First-principles data

At the PBEsol level, Cu2Te in P4_32_12 shows a volume of 18.3 Å³/atom.